r²SCAN gives a complex of zinc replacing gallium and the hydrogen interstitial in zinc blende GaAs (net charge 0 e) a Bader effective charge of an individual As atom at a distance of 2.5 Å from the defect center of -0.23 e, a Bader effective charge of an individual As atom at a distance of 2.6 Å from the defect center of -0.69 e, an average Bader charge of 2 As atoms 2.7 Å from the defect center of -0.69 e, an average Bader charge of 3 Ga atoms 3.8 Å from the defect center of 0.66 e, an average Bader charge of 4 Ga atoms 4.0 Å from the defect center of 0.67 e and a Bader effective charge of an individual Ga atom at a distance of 4.3 Å from the defect center of 0.66 e.